First-principles data

With r²SCAN, we obtain for a configurationally random alloy of (NbxCr1−x)2AlC (x = 0.75) in No. 194 a volume of 14 Å³/atom. With r2SCAN with HSE06 band edges, we obtain for a Hf(i) center in Li2HfF6 in No. 162 a N_unpaired (q = +4) of 0.00, a N_unpaired (q = +3) of 1, a N_unpaired (q = +2) of 0.00, a N_unpaired (q = +1) of 1, a N_unpaired (q = 0) of 2 and a N_unpaired (q = -1) of 1. With DD-RSH-CAM, we obtain for a La(Ba) center in BaYCuSe3 in No. 63 (remark: further charges may be stable) a donor level (+/0) above Ev of 2.13 eV and a donor level (+/0) below Ec of 0.04 eV. With PBE0, we obtain for V(O)-N(O) in MgO a metastable triple donor level (3+/2+) above Ev of 0.49 eV. Calculations on the BaPtAsO6 (10-10) surface in No. 149 (outermost layer a half layer of BaO2, subsurface As) with r²SCAN yield a work function φ of 5.2 eV. With r2SCAN+U+rVV10, we obtain for the (001) surface of MnInF3 in P-1 (ending in In over F) a surface energy per unit area of 0.2 J m⁻². With HSE06, we obtain for the anti-K2NiF4-type K4OBr2 (101) surface (outermost layer a half layer of K, subsurface Br, from the bulk band edges) a valence band maximum below the vacuum level of 3.2 eV. Calculations on the (100) surface of WSi2O6 in C2/c (ending in 2 O over Si, from the bulk band edges) with r2SCAN+U yield a valence band maximum below the vacuum level of 5.5 eV. With HSE06, we obtain for Ga on Si's site next to interstitial Na in α-quartz SiO2 in P3221 (remark: shallow levels aren't counted) a maximum stable defect charge q of 1 e. Calculations on Zn vacancy in Cd3ZnTe4 in P-43m (in the growth that favours it most) with r2SCAN+rVV10 with HSE06 band edges (remark: further charges may be stable) yield a formation energy with the Fermi level at midgap of 0.90 eV. With r²SCAN, we obtain for the Sr3CaIr2O9 (100) surface in No. 14 (outermost layer a half layer of Ca, subsurface O and Sr) a surface energy per unit area of 1.3 J m⁻². Calculations on the mullite-type YMn2O5 (100) surface (outermost layer O, subsurface O and Y, from the bulk band edges) with r2SCAN+U yield a CBM depth below vacuum of 4.0 eV. Calculations on the Y3ZrO6 (21-31) surface in No. 148 (outermost layer O, subsurface 2 O and, on the other side, outermost layer O, subsurface Zr) with r²SCAN yield an average isotropic surface stress (positive = tensile) of 0.8 N/m. Calculations on the (011) surface of K2Be(SeO4)2·2H2O in P21/c (ending in OH over O) with r²SCAN yield a filled surface-state level above Ev of 0.65 eV and an average surface stress (fxx + fyy)/2 (positive in tension) of 0.1 N/m. With r2SCAN+rVV10 with HSE06 band edges, we obtain for an O(Cl) center in AgBi2Se3Cl in No. 11 an acceptor level (0/−) above Ev of 0.00 eV and an acceptor level (0/−) below Ec of 1.10 eV. Calculations on the (100) surface of Si3C in P-4m2 (ending in 2 Si over SiC and, on the other side, ending in SiC over 2 Si) with r²SCAN yield a mean surface energy γ of 1.29 J m⁻² and an average isotropic surface stress (positive = tensile) of 1.1 N/m. Calculations on Cu vacancy in AgCuHgGeS4 in I-4 (in the growth that favours it most) with r2SCAN with HSE06 band edges yield a formation energy with the Fermi level at midgap of 0.44 eV. With r2SCAN+rVV10 with HSE06 band edges, we obtain for a V(S) center in TlSbP2S6 in No. 4 (Wyckoff position 2a at (0.09, 0.7, 0.23), chemical potentials most favourable to the defect) an E_form at the VBM (q = +2) of -0.56 eV, an E_form at the VBM (q = +1) of 0.07 eV, an E_form at the VBM (q = 0) of 0.73 eV, an E_form at the VBM (q = -1) of 2.84 eV and an E_form at the VBM (q = -2) of 5.00 eV. Calculations on a Mo(V) center in K3VO3S in No. 11 with HSE06 (remark: further charges may be stable) yield a donor level (+/0) above Ev of 2.89 eV and a donor level (+/0) below Ec of 1.44 eV. With r2SCAN with HSE06 band edges, we obtain for Pm on Ca's site in Ca2SiS4 in Pnma (site 4c at 0.23 0.25 0.48, in the growth that favours it most) (remark: further charges may be stable) a formation energy with the Fermi level at midgap of 0.17 eV. Calculations on a F(Te) center in sulvanite-type Cu3TaTe4 with r2SCAN+rVV10 with HSE06 band edges (remark: further charges may be stable) yield a transition level (+/−) above Ev of 1.45 eV and a transition level (+/−) below Ec of 0.27 eV. With r2SCAN with HSE06 band edges, we obtain for Zn vacancy in BeZnSi2P4 in I-4 (remark: further charges may be stable) a full width at half maximum of the emission band at 300 K for electron capture at charge +2 of 0.28 eV. Calculations on B(Si)-B(Si) in β-Si3N4 with r²SCAN (remark: the host may rearrange around B_Si–B_Si(0)) yield a binding energy of the complex (> 0 is attractive) for (B(Si)–B(Si))^0 formed from B(Si)^0 + B(Si)^0 of 0.68 eV. With r²SCAN, we obtain for the tetragonal SnP (001) surface (outermost layer P, subsurface Sn) a work function φ of 4.5 eV. With r²SCAN, we obtain for the SrAl2S4 (011) surface in No. 70 (outermost layer S, subsurface 2 S and S, from the bulk band edges) a valence band maximum below the vacuum level of 7.1 eV. Calculations on the LiErSe2 (0001) surface in No. 166 (outermost layer a half layer of Li, subsurface Se) with r²SCAN (remark: 4f levels left out) yield an average surface stress (fxx + fyy)/2 (positive in tension) of -0.4 N/m. With r2SCAN+rVV10, we obtain for the TaTe3 (041) surface in No. 63 (outermost layer Te, subsurface Te, Ta and Te) an average surface stress (fxx + fyy)/2 (positive in tension) of 0.3 N/m. Calculations on an Al(Ga) center in Ga2O3 in No. 60 with HSE06 yield a transition level (2+/0) above Ev of 0.82 eV and a transition level (2+/0) below Ec of 3.48 eV. Calculations on the (21-30) surface of BaBAsO5 in P3121 (ending in O (out of BO2) over O (out of BO2), BaAsO (out of Ba2BAs2O), O, O, BaAs (out of BaAsO), BO (out of BO2), O, O, O, 2 O, BO2, BaBAsO (out of Ba2BAs2O), O, O, BaAs (out of BaAsO) and BO2, from the bulk band edges) with r²SCAN yield a valence band maximum below the vacuum level of 7.3 eV. With r²SCAN, we obtain for the LaMgNi4 (110) surface in No. 216 (outermost layer 2 Ni, subsurface LaMgNi2) a work function φ of 3.9 eV. Calculations on the Rh2FeSn (101) surface in No. 139 (outermost layer a half layer of Fe, subsurface Rh) with r²SCAN yield an on-site magnetic moment μ of the outermost Fe atoms of 3.35 Bohr magnetons and an on-site magnetic moment μ of the outermost Rh atoms of 0.41 Bohr magnetons. Calculations on a H(i) center in BaAl(BO3)F2 in No. 190 with r2SCAN with HSE06 band edges yield a transition level (+/−) above Ev of 4.85 eV and a transition level (+/−) below Ec of 3.45 eV.